r2SCAN gives Ag4SbS4 in Cmcm a formation energy from the elements of -0.09 eV/atom.
r2SCAN predicts that MgAg8Sn2 in C2/m has a formation energy from the elements of -0.01 eV/atom.
r2SCAN+rVV10 predicts that Mg(H2PO2)2·6H2O in P42/nmc has a formation energy from the elements of -1.25 eV/atom.
r2SCAN+rVV10 gives Li3TeSe3Cl in R3m a formation energy from the elements of -1.04 eV/atom.
r2SCAN+U predicts that SmCu3Fe4O12 in Im-3 has a formation energy from the elements of -1.57 eV/atom.
r2SCAN gives SrMgPtGa2 in Imm2 a formation energy from the elements of -0.69 eV/atom.
r2SCAN gives Ca2Au2Al3 in C2/m a formation energy from the elements of -0.61 eV/atom.
r2SCAN predicts that CaPtAl9 in P63/mmc has a formation energy from the elements of -0.35 eV/atom.
r2SCAN predicts that Hf2Ni9Te in P4/mmm has a formation energy from the elements of -0.29 eV/atom.
r2SCAN predicts that ScZrRuAg in P4mm has a formation energy from the elements of -0.42 eV/atom.
r2SCAN predicts that Mg3Rh2Cu in P4/mmm has a formation energy from the elements of -0.37 eV/atom.
r2SCAN gives HfTi2P in Cmcm a formation energy from the elements of -0.94 eV/atom.
r2SCAN predicts that Ni2AuAl in P4/mmm has a formation energy from the elements of -0.32 eV/atom.
r2SCAN predicts that Y2AuAl in P4/mmm has a formation energy from the elements of -0.64 eV/atom.
r2SCAN+rVV10 gives K3YAc2S6 in C2/m a formation energy from the elements of -2.18 eV/atom.
r2SCAN gives SrPt5Si2 in Immm a formation energy from the elements of -0.87 eV/atom.
r2SCAN+rVV10 predicts that Cs2MgU2Se6 in C2/m has a formation energy from the elements of -1.55 eV/atom.
r2SCAN predicts that CsCaAlF6 in Imma has a formation energy from the elements of -3.85 eV/atom.
r2SCAN gives Y10Ge3Sb3 in P-62m a formation energy from the elements of -0.99 eV/atom.
r2SCAN predicts that Zr3Ga2 in P4/mbm has a formation energy from the elements of -0.62 eV/atom.
r2SCAN predicts that Li4PuO5 in I4/m has a formation energy from the elements of -2.46 eV/atom.
r2SCAN gives La6CoGa3 in P21/c a formation energy from the elements of -0.36 eV/atom.
r2SCAN predicts that Y2Rh2Zn15 in R-3m has a formation energy from the elements of -0.35 eV/atom.
r2SCAN+rVV10 gives CaPbGeCl6 in P42nm a formation energy from the elements of -1.67 eV/atom.
r2SCAN predicts that VFe2Pt9 in P4/mmm has a formation energy from the elements of -0.38 eV/atom.
r2SCAN gives Cu3Si in Pmmm a formation energy from the elements of 0.02 eV/atom. Experiment gives Cu3Si (phase not stated) a formation enthalpy of -13.6 kJ/mol.
r2SCAN+U+rVV10 predicts that CdMn2Cl6 in C2/m has a formation energy from the elements of -1.54 eV/atom.
r2SCAN gives SrCu3Se3 in P63/m a formation energy from the elements of -0.74 eV/atom.
r2SCAN+U gives NaBiCu2O4 in P4/nmm a formation energy from the elements of -1.15 eV/atom.
r2SCAN+rVV10 gives LiH2PO2 (lithium hypophosphite) in C2/m a formation energy from the elements of -1.49 eV/atom.
r2SCAN predicts that PtAu2Ga2Sn2 in C2/m has a formation energy from the elements of -0.25 eV/atom.
r2SCAN gives Ta2Si (ditantalum silicide) in Pnma a formation energy from the elements of -0.58 eV/atom. As measured, Ta2Si (I4/mcm) has a formation enthalpy of -127 kJ/mol, or -0.438 eV/atom (298 K).